formula, case, functional, remark, shortest oxygen-molybdenum distance [Å], q_Bader(O solute) [e], volume of the O solute's Voronoi cell [Å³]
interstitial O at the asymmetric 35.4° grain boundary (1 -4 1)/(-11 -4 5) (Σ27) in bcc Mo, "site ranked 55 of 87 from the most stable by a learned potential, 0.79 solute atoms per nm²", DFT (r2SCAN), the solute changed the boundary's structure, 1.97, -1.22, 12.9